gaseous Mo(NtBu)2F2, name: bis(tert-butylimido)difluoromolybdenum
functional: ωB97M-V without VV10//ωB97X-D3(BJ)
remark: not checked against measurements
mean static electronic polarisability: 23.7 Å^3